DFT results

Compound  Case  Theory  Remark  ¹⁷O quadrupole coupling constant (C_Q) [MHz]  Electric-field-gradient (EFG) asymmetry η
amorphous InGaZnO₄  O atom (bonded to 2 In, 1 Ga and 1 Zn; 2.86 Å from the defect) at an O vacancy holding two H (charge 0; as two H on metals; the missing O was bonded to 3 In and 1 Ga; nearest metals Ga at 1.7 Å, In at 2.1 Å, In at 2.3 Å, In at 2.6 Å and Zn at 3.4 Å)  DFT (r2SCAN)  such values missed their lab check; a learned potential made the glass; the sign means little, as η is near 1  2.09  0.95